- rhombohedral MnGe(BO₃)₂ [R-3]: r²SCAN+U density 4.42 g/cm³, energy above competing phases -1 meV/atom